Simulation summary

compound  space group  system  functional  remark  result
CdP4STi4  I4/mmm, #139  at p = 4 GPa  PBEsol  -  volume 17.6 Å^3/atom
AlB2-type B2V  P6/mmm, #191  (0001)-plane biaxial strain: -3%  r2SCAN  without LO-TO splitting  highest Γ-point phonon frequency 1050 cm^-1
SeSnTe  P3m1, #156  (0001)-plane biaxial strain: -2%  PBE+D3(BJ)  doubtful  maximum distance from Te to its first-shell neighbors 3.331 Å; strain component in the direction normal to (0001) 4.730 %
Fe7O17Pb4V2  P1, #1  -  PBE+U  -  heat of formation -1.71 eV/atom